First-principles data

At the r²SCAN level, Ni2CaSi in Pmmn shows a calculated electronic band gap of 0.00 eV. According to GGA-PBEsol, Al2AuTi3 in P4/mmm has a mass density of 6.869 g cm⁻³, a nearest-neighbor distance averaged over all atoms of 2.802 Å, a length of lattice vector a of 2.824 Å, a cell length c of 11.96 Å and an average Au-site bond length (12 nearest neighbors) of 2.841 Å.